{"formula": "Th4OsCSb2", "sg": "P-3m1", "case": "(10-10) surface", "xc": "DFT (r2SCAN)", "surface energy γ [J/m²]": 0.98}
{"formula": "AgVP2Se6(0 0 1) slab", "sg": "P1", "xc": "r²SCAN+rVV10", "surface energy γ [J/m²]": 0.14}
{"formula": "Cu2AuGa8(0 0 1) slab", "sg": "P4/mmm", "xc": "DFT (r2SCAN)", "surface energy γ [J/m²]": 0.79}
{"formula": "Ba4LaO5(1 3 0) slab", "sg": "I4", "xc": "DFT (r2SCAN)", "surface energy γ [J/m²]": 0.41}
{"formula": "Ti2Te(0 0 1) slab", "sg": "P4/nmm", "xc": "r²SCAN+D4", "surface energy γ [J/m²]": 0.16}
{"formula": "Zn3Si2O7(1 1 0) slab", "sg": "C2221", "xc": "DFT (r2SCAN)", "surface energy γ [J/m²]": 0.91}
{"formula": "platinum monoboride(10-11) slab", "sg": "P63/mmc", "xc": "DFT (r2SCAN)", "remark": "perhaps lowered by a distortion", "surface energy γ [J/m²]": 0.52}
{"formula": "NiAs2O6(10-11) slab", "sg": "P-31m", "xc": "r²SCAN+U", "surface energy γ [J/m²]": 1.07}